crystal	space group	system	theory	remark	result
rhombohedral Ca2BiBr	R-3m	under uniaxial strain of +1% in the [0001] direction	hybrid DFT (HSE06)	-	lowest optical phonon at the zone centre (negative if imaginary) 25.29 cm⁻¹
WMoSiGe3	Cm	+1% uniaxial strain along [100], other dimensions held	MACE-MPA-0 (machine-learned potential)	-	lowest optical phonon at the zone centre (negative if imaginary) 119.7 cm⁻¹
rhombohedral In4AlAs4Sb	R3m	strained +0.75% in shear between [1-100] and [11-20]	DFT (r2SCAN)	-	lowest optical phonon at the zone centre (negative if imaginary) 32.23 cm⁻¹
RbCsCaH4	I4mm	-	BLYP	-	lowest optical phonon at the zone centre (negative if imaginary) 51.50 cm⁻¹
trigonal SrSnF6	P312	-	r²SCAN+D3(BJ)-ATM	-	lowest optical phonon at the zone centre (negative if imaginary) 53.06 cm⁻¹; mean electronic relative permittivity 1.991; long-wavelength refractive index (mean over directions) 1.411; birefringence (extraordinary less ordinary index) 0.022
HfSnO	P3m1	-	rVV10	-	lowest optical phonon at the zone centre (negative if imaginary) 60.23 cm⁻¹
LuZrGe4	Pm	-	DFT (PBEsol)	doubtful: it relaxed to a cell whose proportions differ from the given one's by over 8%	lowest optical phonon at the zone centre (negative if imaginary) 93.04 cm⁻¹
CsSnFBr2	P21/m	at 6 GPa	hybrid DFT (HSE06)	doubtful: two programs disagree under PBEsol	lowest optical phonon at the zone centre (negative if imaginary) 47.76 cm⁻¹
trigonal Cd2MnI6	P-31m	-	rVV10	-	lowest optical phonon at the zone centre (negative if imaginary) 30.85 cm⁻¹
cubic ZrPtPdIn	F-43m	-	SevenNet-0 (machine-learned potential)	-	lowest optical phonon at the zone centre (negative if imaginary) 47.64 cm⁻¹
trigonal HfSn2O6	P-31m	under uniaxial strain of +2.4% in the [0001] direction	PET-MAD-S 1.6+D3(BJ) (machine-learned potential)	-	lowest optical phonon at the zone centre (negative if imaginary) 103.2 cm⁻¹
monoclinic FeNi2Te4	C2/m	at 2.5 GPa	PET-OMat-S (machine-learned potential)	-	lowest optical phonon at the zone centre (negative if imaginary) 53.42 cm⁻¹